compound	functional	remark	result
amorphous 60.4SiO2-18.3Ta2O5-21.3HfO2 (mol%)	r2SCAN+rVV10	a learned potential made the glass	density 4.91 g cm⁻³
amorphous W50B27Ta15Si8	r²SCAN	a learned potential made the glass	density 15.2 g cm⁻³
amorphous Si64Ge36 oxide	r2SCAN+rVV10	a learned potential made the glass	density 2.772 g cm⁻³; elastic modulus (E) 62.595 GPa; cation coordination number (mean) 4.005; average nearest-neighbor bond length 1.667 Å; formation energy per atom (E_form) -2.515 eV per atom
amorphous 37.9Ta2O5-62.1SiO2 (mol%)	r2SCAN+rVV10	a learned potential made the glass	density 5.230 g cm⁻³; elastic modulus (E) 76.956 GPa; cation coordination number (mean) 4.824; average nearest-neighbor bond length 1.824 Å; formation energy per atom (E_form) -2.987 eV per atom
amorphous Ag14Ga6Se80	r2SCAN+rVV10	a learned potential made the glass	density 5.131 g cm⁻³; elastic modulus (E) 21.419 GPa; average number of nearest neighbors per atom 2.920; average nearest-neighbor bond length 2.514 Å; formation energy per atom (E_form) -0.023 eV per atom
amorphous 57HfO2-43SrO (mol%)	r2SCAN+rVV10	a learned potential made the glass	density 7.11 g cm⁻³
amorphous Ge28Sn8Te64	r2SCAN+rVV10	a learned potential made the glass	density 5.57 g cm⁻³
amorphous Fe75B25	r²SCAN	a learned potential made the glass	density 7.258 g cm⁻³; average number of nearest neighbors per atom 12.06; average nearest-neighbor bond length 2.441 Å; formation energy per atom (E_form) -0.001 eV per atom
amorphous 57.5In2O3-42.5SnO2 (mol%)	r2SCAN+rVV10	a learned potential made the glass	density 6.831 g cm⁻³; elastic modulus (E) 112.327 GPa; cation coordination number (mean) 5.783; average nearest-neighbor bond length 2.138 Å; formation energy per atom (E_form) -1.775 eV per atom
amorphous 75HfO2-20Y2O3-5La2O3 (mol%)	r2SCAN+rVV10	a learned potential made the glass	density 7.995 g cm⁻³; elastic modulus (E) 136.032 GPa; cation coordination number (mean) 6.573; average nearest-neighbor bond length 2.215 Å; formation energy per atom (E_form) -3.792 eV per atom
amorphous Si87Al13 oxide	a learned potential	-	density 2.225 g cm⁻³; atomic number density ρ0 66.769 atoms/nm³; mean coordination number (CN) of cations 4.002
amorphous Zr85Ta9La6 oxide	r2SCAN+rVV10	a learned potential made the glass	density 5.81 g cm⁻³